Calculations on AgH4WNSe4 (#82) (constrained to the AgH4WNS4 lattice) with r²SCAN+D3(BJ) yield a mean electron effective mass of 2.21 m_e.

Calculations on FrCrTe2 (R-3m) with GGA-PBEsol yield a mean electron effective mass of 0.21 m_e.

With mTASK, we obtain for Lu3O4I (#123) a mean electron effective mass of 0.72 m_e.

With rev-vdW-DF2, we obtain for InGa7Se5S3 (P3m1) (-3% biaxial strain in the (0001) plane) (remark: doubtful) a mean electron effective mass of 0.53 m_e.

With GGA-PBEsol, we obtain for Ca2HgO2I2 (#12) a mean electron effective mass of 0.38 m_e.

With GGA-PBEsol, we obtain for wurtzite CdSe (+6.75% [0001]/[11-20] shear strain) a mean electron effective mass of 0.05 m_e. Measurements on unstrained CdSe (wurtzite, P63mc) find an electron mass of 0.13 m_e (300 K).

Calculations on NaCuH2S2 (#6) with GGA-PBEsol yield a mean electron effective mass of 0.32 m_e.

With r²SCAN, we obtain for CsCl-type CsBr (#221) (biaxially strained by -2.4% in the (110) plane, cell otherwise fixed) a mean electron effective mass of 0.44 m_e.

Calculations on SiH8 (#119) (at 1 GPa) with vdW-DF-C09 (remark: doubtful) yield a mean electron effective mass of 0.69 m_e.

Calculations on BaCdH4F8 (#22) with HSE06 yield a mean electron effective mass of 0.63 m_e.

With GGA-PBEsol, we obtain for Cu3AuS2 (#155) (under uniaxial strain of +4.5% in the [0001] direction, other dimensions fixed) a mean electron effective mass of 0.56 m_e.

With r²SCAN, we obtain for CaGaAsO (P63mc) (+0.75% shear strain between [0001] and [1-100]) (remark: doubtful) a mean electron effective mass of 0.29 m_e.